* Hf2Pt2S3Se5, neutral Se vacancy (VSe) (site 3 of 3) in a sheet, calculated in a cell of 36 atoms: HISS (remark: doubtful) E_vac − E_CBM 5.6 eV
* Gd2O3, (11-20) film, about 7 Å thick, with Sc for the outermost Gd: DFT-r2SCAN E_vac − E_CBM 2.1 eV
* Rb2PdF3Cl (Amm2), (110) face, slab thickness = 3.5 Å: DFT-PBEsol E_vac − E_CBM 2.9 eV
* LaHCl2 (R3m), freestanding sheet, thickness of 3 layers: r2SCAN+D3(BJ)-ATM+SOC (remark: doubtful) E_vac − E_CBM 3.3 eV
* YCuSe2 (yttrium copper selenide) (P3m1), (11-20) face, slab thickness = 6.1 Å: DFT-PBEsol E_vac − E_CBM 3.7 eV
* ZrSeTe (C2/m), freestanding sheet, thickness of 2 layers: DFT-r2SCAN E_vac − E_CBM 5.1 eV
* In2AsSb (I-42d), (110) face, slab thickness = 6.7 Å: DFT-HSE06 E_vac − E_CBM 4.3 eV
* ZrReS4, Bi substituting for Re in a sheet, 1 in 6: r2SCAN+SOC E_vac − E_CBM 5.8 eV